Ga2Te3 (Cc), Sb-on-Te substitution / the study of a defect (r2SCAN+rVV10, against HSE06's band edges) / ΔHf of the defect at EF = E_VBM + Eg/2 in its most favorable growth limit: 0.49 eV
Sr2(PO4)I (P21/c) / r2SCAN / volumetric mass density: 4.13 g cm⁻³ / formation energy ΔEcp relative to the most competing phases: -25 meV/atom / E_coh per atom: 5.41 eV/atom
BiVO4 (010) (Pbcn) / r2SCAN / electron affinity at the semilocal level: 4.79 eV / E_vac − E_VBM (semilocal DFT): 7.77 eV
LaNi2Si (10-14) (R-3m), spin-paired calculation / r2SCAN / γ_surf: 1.28 J m⁻²